a single adsorbed ruthenium atom on (0001)-oriented titanium strained 3% in biaxial tension was studied in transition-state theory on RPBE with PBEsol's prefactor (remark: not checked against measurements), where its rate per path of hopping in the easiest direction (25 °C) equals 2.5e+08 s⁻¹, its rate per path of hopping in the easiest direction (100 °C) equals 1.6e+09 s⁻¹, its rate per path of hopping in the easiest direction (250 °C) equals 1.3e+10 s⁻¹ and its rate per path of hopping in the easiest direction (400 °C) equals 4.2e+10 s⁻¹.

Within optB88-vdW//r²SCAN+rVV10, the reaction C3H9OSi* + H2O → C3H10OSi + OH* at a full inhibitor layer of chlorotrimethylsilane (bound by SiMe3Cl + H* → SiC3H9* + HCl; 2.5 per nm²) on a-HfO2 with an OH site density of 6.7 sites/nm² (1.19 nm² cell) (remark: r2SCAN+rVV10 missed its lab check on layers' densities and losses; one patch of a glass that a learned potential made) is found to have an activation barrier (from the adsorbed state) of 1.07 eV, a transition-state energy (relative to the separated reactants) of 0.12 eV, a reaction energy (from the separated reactants to the adsorbed products) of -0.14 eV, a reaction energy (from the separated reactants to the separated products) of 0.59 eV and a desorption energy of the gaseous product of 0.74 eV.

Within PBEsol, a hydrogen interstitial defect in β-N4Si3 (P6_3/m) (in the lowest form on its migration path) (remark: not checked against measurements) is found to have a lowest principal value of the elastic dipole (positive if it expands the crystal) (charge +1, Fermi level at the valence band top) of 1.5 eV, a middle principal value of the elastic dipole (positive if it expands the crystal) (charge +1, Fermi level at the valence band top) of 3.6 eV and a highest principal value of the elastic dipole (positive if it expands the crystal) (charge +1, Fermi level at the valence band top) of 3.6 eV.

Within HSE06 on r²SCAN+rVV10 geometries, wurtzite-type AlN with scandium substituted on 29.2% of the cation sites (stress-free, one quasi-random Al34Sc14N48 cell, lowest unconstrained path found for polarization reversal in 48 formula units) is found to have a calculated band gap (at the transition state) of 4.1 eV.

An O atom (bonded to 2 In and 1 Zn; 2.96 Å from the defect) at an O vacancy (charge 0; the missing O was bonded to 3 In and 1 Zn; nearest metals In at 1.7 Å, In at 2.1 Å, Zn at 2.3 Å, In at 2.4 Å and Zn at 3.3 Å) in amorphous 4:1:1 indium-gallium-zinc oxide was studied in r²SCAN (remark: such values missed their lab check; a learned potential made the glass; it may ionize in a larger cell), where its quadrupole coupling C_Q of ¹⁷O equals 4.36 MHz and its field-gradient asymmetry η equals 0.27.

Within ωB97M-V//r²SCAN+rVV10, an inhibitor layer of butyl(dimethylamino)dimethylsilane (bound by SiMe2(nBu)(NMe2) + H* → SiC6H15* + C2H7N) on methylated amorphous SiO2 with 2.8 × 10¹⁴ Si-CH3/cm² and 1.4 × 10¹⁴ OH/cm² (SiOCH model) (1.45 nm² cell) (remark: r2SCAN+rVV10 missed its lab check on layers' densities and losses; another form might fill its gaps; one patch of a glass that a learned potential made; the slab may have a lower form) is found to have a reaction energy per added molecule (from 0 to 0.7 per nm²) of -1.35 eV and a reaction energy per added molecule (from 0.7 to 1.4 per nm²) of 0.04 eV.

Within RPBE//rev-vdW-DF2, cyclo[CH(SiCl2)CHCHCHCH]* ⟶ (Cp)* + SiCl2* on CoSi2(111) with Si termination is found to have an activation barrier from the adsorbed reactant of 0.38 eV.

Within r²SCAN+rVV10, polar orthorhombic (Pca21) ZrO2 with Sc on 6.25% of the cation sites and compensating vacancies on 1.56% of the O sites ((001) film at -2% biaxial strain, one quasi-random Zr30Sc2O63 cell, single domain, axis 1 the long one and 3 along the polarization as counted from fluorite) (remark: not checked against measurements; functionals disagree widely) is found to have a piezoelectric constant e33 of -0.76 C/m².

Within optB88-vdW//rev-vdW-DF2, dissociation of adsorbed MoOBr4 into MoOBr3* and Br* on Si-terminated t-MoSi2(112) (tetragonal) (remark: this method puts whole depositions too far uphill; the surface itself rearranges) is found to have a reaction energy (each species adsorbed separately) of -1.32 eV.

Within scalar-relativistic PBE0, a free pair of neutral zirconium and lanthanum atoms (lowest electronic state found, relative to the separate atoms) (remark: not checked against measurements) is found to have an interaction energy (0.35 Å apart) of 8554.5 eV, an interaction energy (0.4 Å apart) of 5873.9 eV, an interaction energy (0.45 Å apart) of 4217.3 eV, an interaction energy (0.5 Å apart) of 3125.1 eV, an interaction energy (0.6 Å apart) of 1784.4 eV and an interaction energy (0.7 Å apart) of 1034.0 eV.

Within r²SCAN + T-matrix and Boltzmann transport, an antimony-on-zinc substitution in ZnO (zinc oxide) (charge +1, no free-carrier scattering, 1e20 defects/cm³) (remark: this method missed its lab check on dopants that give free carriers; the defect's scattering is probably a little low; the longest shear waves are probably too slow) is found to have a mean phonon-defect scattering rate (0.5 THz) of 0.64 ns⁻¹ and a mean phonon-defect scattering rate (1 THz) of 16 ns⁻¹.

thermal ALD growth of molybdenum on the Mo(321) surface from sequential pulses of Mo((CH3)3CN)2(N(CH3)2)2 and then O2 (doses: 10 Pa for 2 s then 100 Pa for 10 s, with 5 s purges) was studied in a mean-field microkinetic model on r²SCAN+rVV10//rev-vdW-DF2 (worse than guessing on published processes) (remark: this model missed its lab check; every site acts as a step edge in the model; the model has no sink for the precursor's carbon, so any that stays limits growth; no sign that the precursor is stable; saturation is unsure, as dense layers rebuild the surface), where its highest temperature of the ALD window (scanned from 50 to 400 °C) equals 400 °C.

Cu3Al intermetallic (Pmmn) (with the a axis shorter than b) was studied in RPBE on rescaled r²SCAN geometries (remark: not checked against measurements), where its bulk ballistic conductance per area at 300 K (along [001]) equals 0.936 ×10¹⁵ S/m².

Within ωB97M-V//ωB97X-D3(BJ), the reaction CI2(g) + e⁻ → CI⁻(g) + I(g) (remark: not checked against measurements) is found to have a thermochemical threshold energy at 0 K of 0.24 eV.

a free pair of neutral zinc and rhenium atoms (lowest electronic state found, head-on collision, by centre-of-mass energy) was studied in scalar-relativistic MP2 (remark: not checked against measurements; lacks spin-orbit coupling, which matters here), where its distance of closest approach (at 1 eV) equals 2.296 Å, its distance of closest approach (at 3 eV) equals 1.979 Å, its distance of closest approach (at 10 eV) equals 1.672 Å and its distance of closest approach (at 100 eV) equals 1.109 Å.

the elementary step HCOOH* → HCOO* + H* on F-covered Ir(111) with 11.6 preadsorbed F atoms per nm² (1.03 nm² cell) was studied in optB88-vdW//rev-vdW-DF2 (remark: the same calculation in rev-vdW-DF2 missed its lab check on clean surfaces' barriers; the barrier may be too high, as the path starts above the reactants' lowest state), where its activation barrier from the adsorbed reactant equals 1.07 eV, its reverse activation barrier from the separately adsorbed products equals 1.15 eV and its energy of the transition state less that on the clean surface, both relative to the gas equals -0.35 eV.

Within r²SCAN+rVV10, vacancy-compensated Sb-doped Hf0.5Zr0.5O2 (monoclinic, P21/c) with 12.5% Sb on cation sites and 3.12% vacancies on O sites (stress-free, one quasi-random Hf14Zr14Sb4O62 cell) (remark: not checked against measurements) is found to have a Hill bulk modulus of 179 GPa and a Hill shear modulus of 80 GPa.

The removal of one surface atom as InBr3(g) on amorphous InGaZnO4 with 6.0 oxygen atoms per nm² of its clean surface exchanged for bromine at 2 Br per O (1.16 nm² cell) was studied in r²SCAN+rVV10 (remark: not checked against measurements; a rebuilt layer, which a real surface needn't reach; an upper bound; one patch of a glass that a learned potential made), where its removal energy (at the easiest site found, with any ligands taken from the surface) equals 3.49 eV.

Within harmonic transition-state theory on optB88-vdW//rev-vdW-DF2, the reaction SiH2CH3* → CH3* + SiH2* on Si-terminated TiSi(210) (axes b < c < a) (remark: the same calculation in rev-vdW-DF2 missed its lab check on barriers) is found to have a log10 of the forward rate constant in s⁻¹ (200 °C) of 0.1, a log10 of the forward rate constant in s⁻¹ (300 °C) of 2.4, a log10 of the forward rate constant in s⁻¹ (400 °C) of 4.0 and a log10 of the backward rate constant in s⁻¹ (300 °C, per site at unit coverages) of 8.1.

Within ωB97M-V//ωB97X-D3(BJ), the gas-phase dissociation GaH3(NMe3)⁺ → GaH3⁺ (as loosely held pieces) + NMe3 (remark: not checked against measurements) is found to have a dissociation energy at 0 K of 2.58 eV.

A nitrogen-on-oxygen substitution in argutite (GeO2) (charge +2, spin 1/2, about C1 symmetry, nucleus: Ge with 6 O at 1.81 to 1.98 Å, 2.72 Å from the atom with the most spin) was studied in DD-PBE0 on HSE06 geometries (remark: this charge is never the stable one), where its quadrupole coupling eQVzz/h of ⁷³Ge equals 14.3 MHz and its net spin on the atom (in its Voronoi cell) equals 0.010 electrons.

The reaction Ru(PhEt)(Et-chd) → Ru(PhEt)* + Et-chd* (Ru(PhEt)(Et-chd) = (1-ethyl-1,4-cyclohexadiene)(ethylbenzene)ruthenium) at a full inhibitor layer of butanethiol (bound by BuSH → C4H9S* + ½ H2; 5.6 per nm²), less one molecule per cell, on clean TiN(100) (1.78 nm² cell) was studied in optB88-vdW//r²SCAN+rVV10 (remark: not checked against measurements; a structure isn't fully relaxed; from a constrained structure, not a true saddle; the reference layer relaxed to a lower form), where its transition-state energy (relative to the separated reactants) equals 3.89 eV, its activation barrier (from the adsorbed state) equals 4.78 eV and its shift of the transition-state energy by the inhibitor (inhibited less uninhibited surface, each at its best site) equals 3.91 eV.

A C atom (bonded to 3 H and C; one of 3 alike) of gaseous triethylborane (BEt3) (isolated molecule) was studied in r²SCAN ΔSCF on r²SCAN+rVV10 geometries, where its core-level C 1s binding energy (from the vacuum level, calibrated to one measured line) equals 290.32 eV, its core-level C 1s binding-energy shift (relative to C bonded to 4 H in gaseous CH4) equals -0.52 eV, its initial-state part of the C 1s shift (relative to C bonded to 4 H in gaseous CH4) equals 0.12 eV and its final-state (screening) part of the C 1s shift (relative to C bonded to 4 H in gaseous CH4) equals -0.64 eV.

anatase-type TiO2 with Ti-site co-doping by 1 Zn and 2 Ta per 8 formula units (lowest arrangement found, stress-free, space group Cm, the ideal anatase cell's axes a ≤ b) was studied in LDA (remark: not checked against measurements), where its lattice constant a equals 3.760 Å, its lattice constant b equals 3.774 Å, its lattice constant c equals 9.784 Å, its volume per formula unit equals 34.71 Å³ and its largest deviation of a cell angle from 90° equals 0.2 degrees.